Computed values

Compound  System  Method  Remark  Result
bare Rh(111)  surface Rh atom (bonded to 9 Rh, and to Cl of the adsorbate; level with the adsorbate-free surface's top heavy atom; one of 3 alike) beside intact adsorbed SiHCl3, coverage 1.01 per nm²  r2SCAN+rVV10  at best metastable, as a reacted form is lower  minimum bond distance r_min(Rh–Rh) 2.67 Å; longest Rh–Rh bond 2.72 Å; Rh–Cl bond length to the adsorbate 2.79 Å
Bi_Ti in a-TiSi  site average  RPBE on r2SCAN geometries  not checked against measurements; a learned potential made the glass; some hops end in hardly any well; some hops differ from the host atom's; only 2 sites gave a value; sites were chosen for an easy hop of the host's atom  ΔE_a vs Ti self-diffusion, vacancy hop (barrier difference − binding) -0.58 eV